First-principles data

ZrCuSn(11-20) in P63mc, no. 186 (4.4 Å thick film) was studied in HISS, where its work function equals 4.19 eV.
Within WC, the (111) surface of WIr3 in Pm-3m (4.5 Å film) is found to have a work function of 5.34 eV.
Within rev-vdW-DF2, the (110) surface of ScRu2Bi in Fm-3m (9.1 Å film) is found to have a work function of 4.25 eV.
Co2Pt(110) in I4/mmm, no. 139 (9.3 Å thick film) was studied in BEEF-vdW, where its work function equals 5.17 eV.
La5Ag4Cu(101) in P4/mmm, no. 123 (14.5 Å thick film) was studied in vdW-DF-cx, where its work function equals 2.51 eV.
The (110) surface of V3Mn in Fm-3m (6.1 Å film) was studied in DFT-r2SCAN, where its work function equals 4.82 eV.
Within DFT-HSE06, Nb5S2(110) in I4/mmm, no. 139 (7.1 Å thick film) is found to have a work function of 3.99 eV.
Hf3RhCu2(101) in P4/mmm, no. 123 (9.2 Å thick film) was studied in mBEEF, where its work function equals 3.88 eV.